{"formula": "titanium (Ti)", "sg": "P6_3/mmc", "case": "P–vacancy complex", "xc": "r²SCAN+rVV10 on rescaled r²SCAN geometries", "remark": "not checked against measurements", "log10 of the vacancy concentration per host atom required to trap 50% of the P at 100 °C": -43.4, "log10 of the vacancy concentration per host atom required to trap 50% of the P at 400 °C": -24.4, "log10 of the vacancy concentration per host atom required to trap 50% of the P at 800 °C": -15.6}